First-principles data

r2SCAN meta-GGA run on Ca₃Pd₂Sn₇ intermetallic [Cmmm, no. 65] finished: average atomic basin volume of calcium from Bader analysis = 15.5 Å^3, average atomic basin volume of palladium from Bader analysis = 24.9 Å^3, average atomic basin volume of tin from Bader analysis = 30.2 Å^3